{"compound": "InNi6La12", "space_group": "Im-3", "method": "r²SCAN", "shear modulus G [GPa]": 12.7, "tensile modulus [GPa]": 34.5, "ν": 0.36, "density [g/cm^3]": 6.63, "bulk modulus under hydrostatic loading [GPa]": 41.1, "universal elastic anisotropy index": 0.22}